- interstitially incorporated O close to where an amorphous HfO₂ film meets a single layer of MoS₂, d = 3.7 Å from interface 2 into a-HfO₂, first shell: 1 Hf / 1 O (charge +1), 3 Hf (charge -2): TASK (remark: one site in one model; one charge is only metastable; the glass itself may hold the carrier; the defect moves or rebonds away from this site; its depth differs with its charge; the same calculation in HSE06 missed its lab check) transition level above valence band of monolayer MoS2 (+1/0) -0.65 eV
- S_O near the a-Al₂O₃/monolayer MoS₂ interface, interface 1, depth 6.6 Å into a-Al₂O₃, 3 aluminum neighbors: HSE06+D3(BJ) (remark: one site in one model; one charge is only metastable; this method missed its lab check) transition level above valence band of monolayer MoS2 (+1/0) -0.07 eV, transition level below conduction band of monolayer MoS2 (+1/0) 2.19 eV, transition level above valence band of amorphous Al2O3 (+1/0) 0.77 eV, transition level below conduction band of amorphous Al2O3 (+1/0) 4.67 eV
- an S vacancy with added N near the interface of amorphous SiO2 on monolayer MoS2, 1.5 Å into the monolayer MoS2 from interface 1: TASK (remark: one site in one model; the same calculation in HSE06 missed its lab check) transition level above valence band of monolayer MoS2 (+1/0) 0.15 eV, transition level above valence band of monolayer MoS2 (0/-1) 0.61 eV